First-principles data

KAuC2 (space group P4/mmm) by HSE06 => calculated band gap 2.77 eV
C24H36N10Ni (space group P-1) by HSE06 => calculated band gap 3.70 eV
cubic Y4C3 (space group I-43d) by HSE06 => calculated band gap 1.14 eV
monoclinic Fe3Mo5N8 (space group C2/m) by HSE06 => calculated band gap 0.00 eV
Mg4VO5 (space group I4/m) by HSE06 => calculated band gap 3.24 eV
triclinic La6CoI10 (space group P-1) by r²SCAN+rVV10 => calculated band gap 0.43 eV
orthorhombic TiNiRuRh (space group Pmmm) by r2SCAN => calculated band gap 0.00 eV
triclinic C18H14N4O2S (space group P-1) by r²SCAN+rVV10 => calculated band gap 1.56 eV
monoclinic CaSn2Br6 (space group C2/m) by r²SCAN+rVV10 => calculated band gap 2.73 eV
monoclinic K2InP2S7 (space group C2/m) by HSE06 => calculated band gap 3.00 eV
orthorhombic Na2Ba3Pd (space group Cmmm) by r2SCAN => calculated band gap 0.00 eV
rhombohedral K4CdAs2 (space group R-3m) by HSE06 => calculated band gap 1.28 eV
NaZnInF4 (space group P21/m) by HSE06 => calculated band gap 4.38 eV
rhombohedral La4Y3ScSe8 (space group R-3m) by HSE06 => calculated band gap 0.00 eV
AgGaP2S6 (space group C2) by HSE06 => calculated band gap 2.00 eV
monoclinic NaTiBr4 (space group P2/m) by r²SCAN+U+rVV10 => calculated band gap 1.95 eV
trigonal CsKNaSb (space group P-3m1) by HSE06 => calculated band gap 1.04 eV
double perovskite Sr2AlSbO6 by GW (G₀W₀@r²SCAN) => calculated band gap 5.06 eV
monoclinic Cs2GaP3O10 (space group P21/c) by HSE06 => calculated band gap 6.31 eV
AlMo4S8 (space group F-43m) by HSE06 => calculated band gap 1.00 eV
KAuPTe3 (space group C2/m) by r²SCAN+rVV10 => calculated band gap 0.56 eV
Ag4Au7Al (space group P-3m1) by r2SCAN => calculated band gap 0.00 eV
monoclinic C8H8O3S (space group P21/c) by r²SCAN+rVV10 => calculated band gap 3.05 eV
trigonal SrPbMnBr6 (space group P-31c) by HSE06 => calculated band gap 4.06 eV